When the reaction Si-CH3 + HF → Si-F + CH4 of one molecule with one Si-CH3 bond in hydrogenated a-SiCN containing 39 atom % H (Si₃₆N₂₂C₂₈H₅₄ supercell) (at one 1.85 Å bond picked for a low product, with the attacked Si bonded to 2 N and 2 C, and the leaving C to 3 H and 1 Si at angles of 108°, 110° and 114° to the bond, in the product) is calculated with r²SCAN+rVV10 (remark: the glass is a bond-switching model), the Bader charge of the attacked Si is 3.08 e and the Bader charge of the molecule's F is -0.88 e.